Calculated properties

Within r2SCAN, the (102) facet of Cd3BeS4 (I-42m) is found to have an ionisation energy of 6.38 eV. Within r2SCAN, the (110) facet of Cu2ZnSiTeS3 (Pmn2_1) is found to have an ionisation energy of 4.99 eV. The (001) facet of GdSF (P4/nmm) was studied in r2SCAN, where its ionisation energy equals 6.87 eV. The (010) surface of AgCdGaTe3 (Cm) was studied in r²SCAN+rVV10, where its ionisation energy equals 5.33 eV. The (010) facet of Rb2SiP2 (Ibam) was studied in r²SCAN+rVV10, where its ionisation energy equals 2.19 eV. Within r2SCAN, the (100) surface of galena (PbS) (Fm-3m) is found to have an ionisation energy of 4.41 eV. Measurements on PbS (Fm-3m) find an ionisation energy of 5 eV (photoemission threshold). The (110) facet of Tl3AgTe2 (P2_1/c) was studied in r²SCAN+rVV10, where its ionisation energy equals 4.46 eV. The (011) facet of C2F4 (P2_1/c) was studied in r²SCAN+rVV10, where its ionisation energy equals 6.26 eV. The (21-34) facet of Y3ScO6 (R-3) was studied in r²SCAN+rVV10, where its ionisation energy equals 4.82 eV. Within r2SCAN, the (01-11) facet of Sc2O2Se (P-3m1) is found to have an ionisation energy of 4.92 eV. Within r²SCAN+D4, the (001) facet of ScSbS3 (P2_1/m) is found to have an ionisation energy of 5.77 eV. The (001) surface of YAgTe2 (P-421m) was studied in r²SCAN+rVV10, where its ionisation energy equals 5.34 eV. The (010) facet of Sc2Si2O7 (P2_1/c) was studied in r2SCAN, where its ionisation energy equals 7.61 eV. The (001) facet of orthorhombic SrGe2 was studied in r2SCAN, where its ionisation energy equals 3.33 eV. Within r²SCAN+rVV10, the (100) facet of KAuSe2 (P4/mbm) is found to have an ionisation energy of 5.54 eV. Within r2SCAN, the (10-2) surface of K6Ti2O7 (P21/c) is found to have an ionisation energy of 3.92 eV.